Computed values

We ran HSE on Li on Al's site in alpha-Al2O3 (R-3c) (net spin 0 μB at charge 0 and 1 μB at charge -1) and found that its mass-weighted displacement ΔQ between the charge states (0/-1) is 4.91 amu^½ Å and its largest displacement of an atom between the charge states (0/-1) is 0.83 Å.
We ran HSE on a zinc monovacancy complexed with a nitrogen substitutional on oxygen in zincite (zinc monoxide) (total magnetic moment 2 μB for q = +1 and 1 μB for q = 0, metastable configuration at q = +1) (remark: one charge is never the lowest (negative U)) and found that its mass-weighted displacement ΔQ between the charge states (+1/0) is 3.52 amu^½ Å and its largest displacement of an atom between the charge states (+1/0) is 0.23 Å.